DFT results

With ωB97M-V/SMD//B3LYP-D4, we obtain for the solution-phase (water) oxidation of the Si-C bond of Si(OSiH3)2(OH)-CH3, a low-k organosilicate cluster model, by ethaneperoxoic acid (with 3 extra water molecules treated explicitly, 1 mol L⁻¹ etchant, oxidation via a multistep mechanism) (remark: this method missed its lab check; probably too high, as this functional overestimates saddles with a long O-O bond) an electronic energy of the second transition state relative to the separated reactants (C-O forms, Si-C breaks, O-O breaks and 3 H transfers) of 97.9 kJ/mol.
Calculations on the aqueous oxidation of the Si-H bond of Si-H on the dimer of a nine-atom cage cut from Si(100) and capped with H (a cluster model of silicon) by H2O2 with NH3 (3 further explicit waters, etchant at 1 mol/L, its parts already together, multistep oxidation) with ωB97M-V/SMD//B3LYP-D4 (remark: this method missed its lab check; probably too high, as this functional overestimates saddles with a long O-O bond) yield a ΔE(TS2) relative to separated reactants, H-O formation with Si-H and O-O cleavage of 59.1 kJ mol⁻¹.
With ωB97M-V/SMD//B3LYP-D4, we obtain for the aqueous cleavage of the Al-N bond of Al(OH)2(H2O)-NHAl(OH)2(H2O) (a cluster model of AlN) by oxalic acid (3 further explicit waters, etchant at 1 mol/L, a path on which the metal first binds the new group) (remark: this method missed its lab check; no saddle was found, so a constrained structure stands in for it; includes the metal's uptake of water; the metal may hold too few waters; forms with a further bridge, which can be much lower, were left out) an electronic energy at the second saddle point (forming Al···O bond) with the separated reactants taken as zero of -119.9 kJ mol⁻¹.
With ωB97M-V/SMD//B3LYP-D4, we obtain for the rupture of the Si–Cl bond of the post-halogen-etch silicon model cluster Si(SiH3)3–Cl by HF(aq) (with 1 more explicit water and 1 M etchant, adduct-forming associative path) (remark: this method missed its lab check; no saddle was found, so a constrained structure stands in for it) a second-step (Si–Cl bond scission) transition-state electronic energy relative to the reactants at infinite separation of -16.2 kJ mol⁻¹.
Calculations on the reaction of the HF2⁻ anion with Sc(OH)2(H2O)–NHSc(OH)2(H2O) (model compound for ScN) that cleaves the Sc–N linkage in water (pathway with the entering group first bound to the metal, at 1 M etchant with 3 more explicit waters) with ωB97M-V/SMD//B3LYP-D4 (remark: this method missed its lab check; includes the metal's uptake of water; the metal may hold too few waters; forms with a further bridge, which can be much lower, were left out) yield an electronic energy of the second transition state relative to the separated reactants (Sc-F forms and Sc-O breaks) of -172.9 kJ/mol.
With ωB97M-V/SMD//B3LYP-D4, we obtain for Si-Si scission of SiH(OH)-SiH2 in the ring SiH(OH)(SiH2)4 by OH⁻, aqueous phase, a-Si cluster model (associative attack at 1 molar etchant, with 3 more water molecules included explicitly) (remark: this method missed its lab check; no saddle was found, so a constrained structure stands in for it) an electronic energy of the second transition state (Si–Si bond breaking) with respect to the isolated reactants of -70.2 kJ mol⁻¹.
Calculations on the oxidation of the Si–C bond in Si(OSiH3)(OH)2-CH3 (a cluster model of a low-k organosilicate dielectric) by aqueous H2SO5 (extra explicit H2O: 3, etchant: 1 M and preassociated, oxidation: multistep) with ωB97M-V/SMD//B3LYP-D4 (remark: this method missed its lab check; probably too high, as this functional overestimates saddles with a long O-O bond) yield an electronic energy of the second transition state relative to the separated reactants (C-O forms, Si-C breaks, O-O breaks and 2 H transfers) of 106.4 kJ/mol.